DFT results

PBEsol predicts that the point defect Si_Sb in aurostibite (AuSb2) (1 out of 16) has a substitutional energy of 0.45 eV. LDA predicts that an ultrathin sheet of ZrSnS2Se2 (P2/m, #10) (3-layer stack) has a vacuum work function of 6.29 eV.